Simulation summary

Compound & Space group & System & lab value & Method & Remark & Ionization potential [eV] \\
\hline
barium chloride (BaCl2) & - & (001)-oriented film, approximately 9 Å thick, with F on the outermost Cl sites & - & HSE & - & 7.0 \\
ordered In0.5Ga0.5S0.5Se0.5 & Cm & 2D slab, 1L & - & PBE+D3(BJ) & doubtful & 6.0 \\
ordered In0.5Ga0.5As & P3m1 & (11-20) surface, 10.4 Å thick film & - & r²SCAN & - & 5.3 \\
beta-hafnium nitride bromide & - & 2D slab, 2L & - & PBE+D3(BJ) & - & 6.1 \\
GaAl2N3 & Cmc21 & (100) surface, 14.1 Å film & - & RPBE & - & 5.7 \\
copper(I) sulfide (Cu2S) & P4_32_12 & (0 0 1) surface, 10.4 Å thick film & - & HSE & - & 5.3 \\
ordered PbS0.4Se0.4Te0.2 & I4mm & (1 0 0) surface, 8.6 Å thick film & - & LDA & - & 4.7 \\
hexagonal zinc sulfide & - & (11-20) surface, 3.8 Å thick film & ZnS (phase not stated): ionisation energy = 7.5 eV (photothreshold) & HSE06@PBE & - & 7.2 \\